{"formula": "orthorhombic Ba3ZrTi2O9", "sg": "Pmm2", "case": "+1.12% shear strain between [010] and [100]", "xc": "DFT (PBE)", "remark": "doubtful: the cell may not be fully relaxed", "average nearest-neighbour interatomic distance [Å]": 2.130, "d_min(Ti–first shell) [Å]": 1.811, "longest Ti–X distance (X = first-shell neighbor) [Å]": 2.061}
{"formula": "trigonal CaCd2Sb2", "sg": "P-3m1", "xc": "DFT (PBEsol)", "remark": "without LO-TO splitting", "ω_max(Γ) [cm-1]": 165}
{"formula": "hexagonal Hf3Si3N8", "sg": "P-6", "xc": "DFT (r2SCAN)", "conduction-band effective mass [m0]": 0.43}
{"formula": "La3AlC", "sg": "Pm-3m", "case": "+1.2% shear strain between [110] and [001]", "xc": "DFT (LDA)", "D(E) averaged from about 0.2 eV below to about 0.2 eV above EF [states/eV per atom]": 0.736, "strain-induced change in total energy [meV/atom]": 0.419, "shearing stress (τ) [GPa]": 0.412}
{"formula": "FeB-type TiSi", "sg": "Pnma", "case": "+1% uniaxial strain along [001]", "xc": "DFT (r2SCAN)", "D(E) averaged from about 0.2 eV below to about 0.2 eV above EF [states/eV per atom]": 0.284, "strain-induced change in total energy [meV/atom]": 1.266, "σ_uniaxial (tensile > 0) [GPa]": 2.830}
{"formula": "tetragonal ThP2", "sg": "P4/nmm", "xc": "MACE-MPA-0 (machine-learned potential)", "atomic volume [A^3/atom]": 22}
{"formula": "rhombohedral ordered In0.5Ga0.5Se0.5Te0.5", "sg": "R3m", "case": "-2.4% biaxial strain in the (0001) plane", "xc": "RPBE+D3", "atomic volume [A^3/atom]": 30}
{"formula": "monoclinic MnFe3B4", "sg": "Pm", "case": "+2% biaxial strain in the (001) plane", "xc": "PET-OMat-S (machine-learned potential)", "strain-induced change in total energy [meV/atom]": 8.806, "direction-averaged in-plane stress σip (positive for tension) [GPa]": 8.645}
{"formula": "trigonal ScBN2", "sg": "P3m1", "case": "on the lattice of AlBN2", "xc": "DFT (PBEsol)", "theoretical band gap [eV]": 1.7}
{"formula": "monoclinic NbTiSi4", "sg": "C2/m", "case": "+0.75% biaxial strain in the (001) plane", "xc": "DFT (PBEsol)", "atomic volume [A^3/atom]": 15}
{"formula": "rhombohedral ordered Mg0.5Zn0.5O", "sg": "R3m", "xc": "rigid-ion Morse (force field)", "energy per atom referenced to the P-4m2 atomic arrangement [meV/atom]": 0.790}
{"formula": "orthorhombic Pb2SnS2Te", "sg": "Immm", "case": "-4.5% biaxial strain in the (001) plane", "xc": "PET-OMat-S (machine-learned potential)", "atomic volume [A^3/atom]": 27}